Calculated properties

| Formula | Space group | Functional | Total magnetic moment per atom [Bohr magnetons per atom] |
|---|---|---|---|
| Li2Hf2IrPtAlSn | I2_12_12_1, no. 24 | r2SCAN | 0.00 |
| YHf3N5 | Cm | r2SCAN | 0.00 |